First-principles data

compound, space group, method, result, experimental value
Sr₄Mg₃Al₅, #194, r²SCAN+rVV10, mass per unit volume 2.97 g/cm3; formation energy ΔEcp relative to the most competing phases 11 meV/atom; cohesive energy Ec 2.88 eV per atom; DOS(EF) 0.42 per eV per atom, -
Co₂SnAs, #14, r²SCAN+rVV10, mass per unit volume 8.99 g/cm3; formation energy ΔEcp relative to the most competing phases 3 meV/atom; cohesive energy Ec 4.24 eV per atom; DOS(EF) 0.13 per eV per atom, -
Si₂₈C₃As, #217, B3LYP, mass per unit volume 2.52 g/cm3; formation energy ΔEcp relative to the most competing phases 224 meV/atom, -
Sc₁₀In₃Te₃, #189, r²SCAN+rVV10, mass per unit volume 5.34 g/cm3; formation energy ΔEcp relative to the most competing phases 29 meV/atom; cohesive energy Ec 4.36 eV per atom; DOS(EF) 0.49 per eV per atom, -
Mg3N2, Ia-3, r²SCAN+rVV10, mass per unit volume 2.76 g/cm3; formation energy ΔEcp relative to the most competing phases -383 meV/atom; cohesive energy Ec 3.98 eV per atom, "density = 2.71 g/cm³ (specific gravity), cohesive energy = 3.8124 eV per atom (0 K)"
Nb₂RhGa₃, #194, r²SCAN, mass per unit volume 9.05 g/cm3; formation energy ΔEcp relative to the most competing phases -3 meV/atom; cohesive energy Ec 5.00 eV per atom; DOS(EF) 0.47 per eV per atom, -
Er₂(CN₂)NBr, #65, r²SCAN+rVV10, mass per unit volume 7.22 g/cm3; formation energy ΔEcp relative to the most competing phases -22 meV/atom, -
Rb₂₄Pb₇BiF₄₈, #1, r²SCAN, mass per unit volume 4.76 g/cm3; formation energy ΔEcp relative to the most competing phases 22 meV/atom; cohesive energy Ec 3.75 eV per atom, -